Calculations on cubic Cu₂AuBi (F4̄3m, #216) with DFT (PBE) yield a lowest zone-center optical phonon frequency (negative if imaginary) of 41.12 cm-1.
Calculations on chalcopyrite MgSiAs2 (I-42d) with DFT (r2SCAN) yield a lowest zone-center optical phonon frequency (negative if imaginary) of 85.98 cm-1.
Calculations on rhombohedral GaBAs₂ (R3m, #160) (with the lattice vectors of GaBP₂) with DFT (PBEsol) yield a lowest zone-center optical phonon frequency (negative if imaginary) of 60.79 cm-1.
Calculations on α-quartz germanium dioxide (P3₂21, #154) with rigid-ion Morse (force field) yield a lowest zone-center optical phonon frequency (negative if imaginary) of 103.0 cm-1.
Calculations on CuFeSn2O6 (R3) with MACE-MPA-0 (machine-learned potential) yield a lowest zone-center optical phonon frequency (negative if imaginary) of 105.2 cm-1.
Calculations on calcite-type InBO3 (R-3c) with DFT (PBEsol) yield a lowest zone-center optical phonon frequency (negative if imaginary) of 148.2 cm-1.
With DFT (PBEsol), we obtain for monoclinic ordered Hf₀.₅Ti₀.₅O₂ (P2₁/c, #14) (remark: doubtful) a lowest zone-center optical phonon frequency (negative if imaginary) of -152.4 cm-1.
With PBE+D3(BJ), we obtain for trigonal Te (P3121) (+0.75% biaxial strain in the (11-20) plane) a lowest zone-center optical phonon frequency (negative if imaginary) of 78.97 cm-1.
With DFT (PBEsol), we obtain for Mg2GaVP4 (I-4) (+2% biaxial strain in the (100) plane, other dimensions held) a lowest zone-center optical phonon frequency (negative if imaginary) of 85.49 cm-1.
With PBE+D3(BJ), we obtain for trigonal zirconium diselenide (ZrSe₂) (P3̄m1, #164) (uniaxially strained by +1% along [11̄00]) a lowest zone-center optical phonon frequency (negative if imaginary) of 100.5 cm-1.
With DFT (PBEsol), we obtain for B2 nickel monoaluminide (Pm3̄m, #221) ((111) in-plane biaxial strain of +1.6%, no out-of-plane cell relaxation) a lowest zone-center optical phonon frequency (negative if imaginary) of 276.9 cm-1.
With MACE-MPA-0 (machine-learned potential), we obtain for monoclinic Li₄SbNbO₆ (C2, #5) a lowest zone-center optical phonon frequency (negative if imaginary) of -105.9 cm-1.
With PBE+D3(BJ), we obtain for hcp magnesium (P6₃/mmc, #194) (+3% (101̄0) biaxial strain) a lowest zone-center optical phonon frequency (negative if imaginary) of 116.6 cm-1.
Calculations on tetragonal RhCd₂ (P4/mmm, #123) (-0.8% (001) biaxial strain) with MACE-MPA-0 (machine-learned potential) yield a lowest zone-center optical phonon frequency (negative if imaginary) of 84.19 cm-1.
With DFT (r2SCAN), we obtain for hexagonal HfMoN₂ (P6̄m2, #187) (+1% (0001) biaxial strain) a lowest zone-center optical phonon frequency (negative if imaginary) of 91.72 cm-1.
With DFT (PBE), we obtain for trigonal ordered Hg₀.₂₅Zn₀.₇₅S (P3m1, #156) (+0.75% (0001) biaxial strain) a lowest zone-center optical phonon frequency (negative if imaginary) of 32.13 cm-1.
Calculations on tetragonal ZrNbN₂ (P4/mmm, #123) (+1.2% (001) biaxial strain) with DFT (r2SCAN) yield a lowest zone-center optical phonon frequency (negative if imaginary) of 146.6 cm-1.
Calculations on YScIn2O6 (P-3m1) with MACE-MPA-0 (machine-learned potential) yield a lowest zone-center optical phonon frequency (negative if imaginary) of -108.4 cm-1.
Calculations on orthorhombic BaPbHf₂O₆ (Amm2, #38) with MACE-MPA-0 (machine-learned potential) yield a lowest zone-center optical phonon frequency (negative if imaginary) of -28.18 cm-1.
Calculations on 2H-molybdenum ditelluride with DFT-LDA yield a lowest zone-center optical phonon frequency (negative if imaginary) of 26.10 cm-1.
With PET-OMAD-S (machine-learned potential), we obtain for monoclinic ordered In₀.₈₇₅Al₀.₁₂₅N (Pm, #6) a lowest zone-center optical phonon frequency (negative if imaginary) of 63.39 cm-1.
With PET-OMAD-S (machine-learned potential), we obtain for an atomically thin sheet of indium monosulfide (InS) a lowest zone-center optical phonon frequency (negative if imaginary) of 32.90 cm-1.
With PET-OMAD-S (machine-learned potential), we obtain for orthorhombic In₂AlP₂Sb (Imm2, #44) (-0.75% (100) biaxial strain) a lowest zone-center optical phonon frequency (negative if imaginary) of 52.43 cm-1.
With SevenNet-l3i5+D3(BJ) (machine-learned potential), we obtain for Sc3Y2AlN6 (Cm) a lowest zone-center optical phonon frequency (negative if imaginary) of -62.48 cm-1.
With SevenNet-l3i5 (machine-learned potential), we obtain for RuCoNi (I4mm) a lowest zone-center optical phonon frequency (negative if imaginary) of 137.4 cm-1.
With AM05, we obtain for an atomically thin sheet of B₂PN (isotropic in-plane strain of +3%) a lowest zone-center optical phonon frequency (negative if imaginary) of 148.8 cm-1.
With Tersoff (force field), we obtain for orthorhombic ordered Si₀.₅Ge₀.₅ (Pmma, #51) ((010) in-plane biaxial strain of +3%, no out-of-plane cell relaxation) a lowest zone-center optical phonon frequency (negative if imaginary) of 180.7 cm-1.
Calculations on rhombohedral BaPbF₄ (R3̄m, #166) with DFT (PBE) (remark: doubtful) yield a lowest zone-center optical phonon frequency (negative if imaginary) of 19.37 cm-1.
Calculations on rhombohedral ordered Cd₀.₂Zn₀.₈S (R3m, #160) with Stillinger-Weber (force field) yield a lowest zone-center optical phonon frequency (negative if imaginary) of 46.93 cm-1.
With EAM (force field), we obtain for tetragonal TiCo₂Pd (P4mm, #99) a lowest zone-center optical phonon frequency (negative if imaginary) of 126.6 cm-1.
Calculations on an atomically thin sheet of MoSeTe (uniaxially strained in-plane by +1.5%, normal to a shortest lattice vector) with PET-OMat-S (machine-learned potential) yield a lowest zone-center optical phonon frequency (negative if imaginary) of 132.0 cm-1.
Calculations on rhombohedral AuAg₅Cl₆ (R3, #146) with PET-OMat-S (machine-learned potential) yield a lowest zone-center optical phonon frequency (negative if imaginary) of -45.77 cm-1.